First-principles data

[DFT-PBEsol] orthorhombic TiPtGe2 [Pmc21, No. 26]: DOS within ~0.2 eV of E_F = 0.578 states/eV per atom
[v2-sregTM] orthorhombic YPt2Si(100) surface [Pnma, No. 62], 3.6-Å-thick slab (remark: doubtful): DOS within ~0.2 eV of E_F = 0.586 states/eV per atom